Computed values

crystal, symmetry, method, mean density of states in a window of roughly ±0.4 eV centred on E_F [states/eV per atom]
trigonal Re1 S3 Se1 Sn1, "P3m1, No. 156", optB88-vdW, 0.426